According to r2SCAN, the (0 0 1) surface of BaPtCd2 (Cmcm, #63) (top layer Cd, then BaPt) has a vertical relaxation of surface cadmium (negative towards the centre of the slab) of -0.14 angstrom.